Calculated properties

## hydroxylated α-Al2O3(0001), with 15.3 bridging OH per nm², band of the O-H stretch of weakly hydrogen-bonded OH bonded to two Al (one mode per cell) at the reacting site after the step O-MoCl4* + H2O → O-MoCl3(OH)* + HCl (earlier: MoCl5 binds at O-H and loses Cl as HCl), 1.4 nm² cell
r²SCAN+rVV10 results
remark: such values missed their lab check in r2SCAN+rVV10; the product may have lower forms
harmonic wavenumber: 3797 cm-1
harmonic wavenumber with D in place of H: 2765 cm-1

## Mo(110) with no preadsorbed species, band of the up-and-down vibration of H bonded to three Mo (mixed with the in-plane vibration of H bonded to three Mo; one mode per cell) at the reacting site after the step C5H5* → C5H4* + H* (earlier: Cp is adsorbed alone), 1.1 nm² per periodic cell
rev-vdW-DF2 results
remark: such values missed their lab check in r2SCAN+rVV10; the product may have lower forms
harmonic wavenumber: 1186 cm-1